First-principles data

compound; space group; case; method; remark; result
Pd8SbP2; C2/m; -; DFT-PBEsol; -; bulk modulus B0 181 GPa
Ca2RhZn3; -; film with its surfaces parallel to the (10-10) planes, ~9 Å thick, indexed on the ordered crystal's axes; DFT (r2SCAN); -; work function φ 2.60 eV
CrMnSb2O8; Cmmm; -; hybrid DFT (HSE06); "not the ground state; doubtful: it includes the strain energy of another functional's geometry"; E_f -1.71 eV per atom
(101)-oriented Mn3B2 surface; P4/mbm; film 7.7 angstroms in thickness; AM05; doubtful: it includes the strain energy of another functional's geometry; γ_surf 3.69 J/m^2
TaRh2; Cmmm; (100) surface, 3.9 Å film; BEEF-vdW; -; work function φ 4.87 eV
BaZn2Al; R3m; -; vdW-DF-cx; -; volume per atom 24.1 Å³/atom
(11-20)-oriented Co3Zn surface; P-6m2; film 7.5 angstroms in thickness; DFT-PBEsol; -; total magnetic moment per atom 1.19 μB/atom
(101)-oriented Pd3ZnIn2 surface; P4/mmm; film 12.0 angstroms in thickness; DFT-PBEsol; -; near-Fermi-level density of states (DOS, window half-width ≈ 0.2 eV) 0.385 states/eV per atom
Hf3Au5; P4/mmm; (110) surface, 12.4 Å film; DFT (r2SCAN); -; "mean nearest-neighbour distance 2.825 Å; geometric slab thickness excluding atomic radii 10.15 Å; shortest interatomic distance d_min 2.753 Å"
Ca2ScTaO6; Fm-3m; -; G0W0+BSE; -; refractive index n at 589 nm with electron-hole interaction 2.177
MoSi2-type Ti2Pd; I4/mmm; Mg substituting for Pd, 1 in 9; N12; -; near-Fermi-level density of states (DOS, window half-width ≈ 0.4 eV) 0.893 states/eV per atom
(11-20)-oriented ordered InP0.75As0.25 surface; R3m; film 6.3 angstroms in thickness; HSE12; -; VBM depth below vacuum 5.67 eV
(100)-oriented YCo2Si2 surface; I4/mmm; film 7.7 angstroms in thickness; vdW-DF3-opt2; -; near-Fermi-level density of states (DOS, window half-width ≈ 0.2 eV) 0.818 states/eV per atom
CoIn2Te4; C2; -; hybrid DFT (HSE06); -; largest atomic spin magnetic moment 2.386 μ_B
OsO2Cl2; -; chlorine-site iodine in a sheet, sublattice concentration 1/8; DFT (LDA); doubtful; work function φ 7.07 eV
MgCd5Te6; P-4m2; -; PBEsol+D3(BJ); -; "computed maximum gap around the Fermi energy 0.796 eV; computed occupied-unoccupied gap 0.796 eV"